parallel bilayer of CdI2-type ZnBr2 on ZrSe2 in AbC CaB stacking, stacking written from the bottom layer up, anion sites capitalized, lattice mismatch fully accommodated by strain; rev-vdW-DF2 (remark: not checked against measurements; sensitive to the choice of valence shells); energy relative to AbC AbC stacking: 68.61 meV per unit cell; interlayer spacing between the facing atomic planes: 3.721 Å
m-ZrO2, Pb atom occupying a Zr lattice site, total spin moment of 1 μB in the -1 charge state and 0 μB in the -2 charge state; DD-r2SCAN (remark: one charge is never the lowest (negative U); such values missed their lab check); emission width at 0 K (electron capture at charge -1): 0.59 eV